DFT results

r2SCAN+rVV10 run on NiSnO2(OH)2 (Pc) finished: density = 5.24 g/cm³, energy above competing phases = 42 meV/atom, cohesive energy = 4.46 eV/atom
r2SCAN meta-GGA run on penroseite (nickel diselenide) finished: density = 6.55 g/cm³, energy above competing phases = -36 meV/atom, cohesive energy = 3.56 eV/atom [lab value: density 6.7 g/cm³ (penroseite, from X-ray cell)]
r2SCAN meta-GGA run on MnFe2Co3 (P-62m) finished: density = 8.29 g/cm³, energy above competing phases = 366 meV/atom, cohesive energy = 4.32 eV/atom, states at Fermi level = 0.73 per eV per atom
r2SCAN+rVV10 run on ThS2I2 (C2/m) finished: density = 4.94 g/cm³, energy above competing phases = 31 meV/atom
r2SCAN+rVV10 run on CsLuZnSe3 (Cmcm) finished: density = 5.88 g/cm³, energy above competing phases = -32 meV/atom, cohesive energy = 4.15 eV/atom
GGA-PBE run on Li2MnCl6 (P4_2/mnm) finished: density = 2.44 g/cm³, energy above competing phases = 44 meV/atom, cohesive energy = 3.02 eV/atom
r2SCAN meta-GGA run on TiMnP (Pnma) finished: density = 5.73 g/cm³, energy above competing phases = -91 meV/atom, cohesive energy = 4.83 eV/atom, states at Fermi level = 0.21 per eV per atom
r2SCAN meta-GGA run on CaGaSiH (P-3m1) finished: density = 3.37 g/cm³, energy above competing phases = 23 meV/atom, cohesive energy = 3.44 eV/atom
r2SCAN+rVV10 run on KCrTe2 (P-3m1) finished: density = 4.93 g/cm³, energy above competing phases = -47 meV/atom, cohesive energy = 3.23 eV/atom
r2SCAN meta-GGA run on CuCo(TeO3)2 (P2_1/c) finished: density = 6.48 g/cm³, energy above competing phases = 82 meV/atom, cohesive energy = 4.02 eV/atom
GGA-PBE run on LaRhSi (P4/nmm) finished: density = 6.96 g/cm³, energy above competing phases = 24 meV/atom, cohesive energy = 5.78 eV/atom, states at Fermi level = 0.58 per eV per atom
r2SCAN meta-GGA run on V3Ni3Sb2Te (P3m1) finished: density = 7.54 g/cm³, energy above competing phases = 160 meV/atom, cohesive energy = 4.10 eV/atom, states at Fermi level = 0.80 per eV per atom
r2SCAN meta-GGA run on Li3ZnAlS4 (P2_1) finished: density = 2.41 g/cm³, energy above competing phases = 25 meV/atom, cohesive energy = 3.76 eV/atom
r2SCAN+rVV10 run on Rb4CuAlTe4 (I222) finished: density = 4.17 g/cm³, energy above competing phases = 15 meV/atom, cohesive energy = 3.10 eV/atom
r2SCAN meta-GGA run on Ni2BO4 (Fd-3m) finished: density = 5.72 g/cm³, energy above competing phases = 183 meV/atom, cohesive energy = 5.32 eV/atom, states at Fermi level = 0.49 per eV per atom
r2SCAN+rVV10 run on LiCu3Se3 (P2_1/m) finished: density = 5.56 g/cm³, cohesive energy = 3.57 eV/atom, states at Fermi level = 0.455 per eV per atom
r2SCAN+rVV10 run on Ca2Mn2SbAs3 (Imm2) finished: density = 5.07 g/cm³, energy above competing phases = 21 meV/atom, cohesive energy = 3.79 eV/atom
r2SCAN meta-GGA run on K5AuSn4 (I-4) finished: density = 3.65 g/cm³, energy above competing phases = 46 meV/atom, cohesive energy = 2.40 eV/atom
r2SCAN+U run on FePO4·H2O (C2/c) finished: density = 3.19 g/cm³, energy above competing phases = -6 meV/atom
r2SCAN+U run on MoO3 (molybdic anhydride) (P4/ncc) finished: density = 4.38 g/cm³, energy above competing phases = 18 meV/atom [lab value: MoO3 (Pnma): density 4.7 g/cm³ (298 K)]
r2SCAN+rVV10 run on CsOH (Cmc21) finished: density = 4.66 g/cm³, energy above competing phases = -172 meV/atom, cohesive energy = 3.45 eV/atom
r2SCAN meta-GGA run on Dion–Jacobson layered perovskite RbLaNb2O7 (P4/mmm) finished: density = 5.15 g/cm³, energy above competing phases = 20 meV/atom, cohesive energy = 6.49 eV/atom
r2SCAN meta-GGA run on RbSi3As3 (Pmn2_1) finished: density = 3.50 g/cm³, cohesive energy = 3.65 eV/atom
r2SCAN meta-GGA run on NpPt2Ge2 (Cmce) finished: density = 13.56 g/cm³, energy above competing phases = 14 meV/atom, cohesive energy = 5.55 eV/atom, states at Fermi level = 0.47 per eV per atom